| crystal | case | functional | remark | result |
|---|---|---|---|---|
| SiO2 on strained Si0.75Ge0.25(110), lattice-matched in-plane to Si | Si dangling bond (backed by three Si, a centre of the Pb family) near the interface, 0.7 Å into the Si0.75Ge0.25 from interface 2, total charge 0, reaction: Si-H + H′2 → Si-H′ + HH′ | HISS | one path at one site in one model; the same calculation in HSE06 missed its lab check | energy of the initial state relative to the neutral passivated site alone and H2 in the gas 0.57 eV; energy of the transition state relative to the neutral passivated site alone and H2 in the gas 3.23 eV; energy of the final state relative to the neutral passivated site alone and H2 in the gas 0.57 eV |
| an O dangling bond (backed by two Al) near the interface of amorphous Al2O3 on monolayer WSe2 | 1.3 Å into the amorphous Al2O3 from interface 1, total charge 0, reaction: O-H + H′2 → O-H′ + HH′ | HSE06+D3(BJ) | one path at one site in one model; not checked against measurements | energy of the initial state relative to the neutral passivated site alone and H2 in the gas 0.33 eV; energy of the transition state relative to the neutral passivated site alone and H2 in the gas 1.15 eV; energy of the final state relative to the neutral passivated site alone and H2 in the gas 0.33 eV |
| Si dangling bond (Si₂Ge back-bonds) near the interface of SiO2 with Si0.5Ge0.5(001) strained to the Si lattice | 0.8 Å into the Si0.5Ge0.5 from interface 2, total charge 0, reaction: Si-H + H′2 → Si-H′ + HH′ | HSE | one path at one site in one model; this method missed its lab check | energy of the initial state relative to the neutral passivated site alone and H2 in the gas 0.33 eV; energy of the transition state relative to the neutral passivated site alone and H2 in the gas 2.70 eV; energy of the final state relative to the neutral passivated site alone and H2 in the gas 0.69 eV |
| an N dangling bond (backed by two Si) near the interface of Si3N4 on Si(001) | 3.0 Å into the amorphous Si3N4 from interface 1, total charge 0, reaction: N-H + H′2 → N-H′ + HH′ | r²SCAN | one path at one site in one model; not checked against measurements | energy of the initial state relative to the neutral passivated site alone and H2 in the gas 0.32 eV; energy of the transition state relative to the neutral passivated site alone and H2 in the gas 2.33 eV |
| a Si dangling bond (backed by three C) near the interface of Al2O3 on 4H-SiC(0001) | 0.9 Å into the 4H-SiC from interface 1, the Si face, (0001), of 4H-SiC against Al2O3, total charge 0, reaction: Si-H + H′2 → Si-H′ + HH′ | r2SCAN+rVV10 | one path at one site in one model; the same calculation in HSE06 missed its lab check | energy of the initial state relative to the neutral passivated site alone and H2 in the gas 1.07 eV; energy of the transition state relative to the neutral passivated site alone and H2 in the gas 2.89 eV; energy of the final state relative to the neutral passivated site alone and H2 in the gas 1.08 eV |